{"compound": "Ir", "space_group": "Fm-3m", "system": "(100) cleavage with H occupying interstitial sites on the fracture plane, Γ_H = 27.08 nm⁻² (2 per primitive 2D cell), cell charge q = 0, cleaved between atomic planes spaced by 1.92 Å", "method": "r2SCAN+rVV10 on r2SCAN geometries", "remark": "not checked against measurements; the guests by themselves already part the crystal", "change in unrelaxed cleavage energy per H atom with respect to the pristine crystal [eV]": -1.63, "maximum traction under rigid separation (estimated at the r2SCAN peak-traction opening) [GPa]": 2.43, "relative change in peak traction compared with the pure crystal, estimated at the r2SCAN peak opening [%]": -95.2}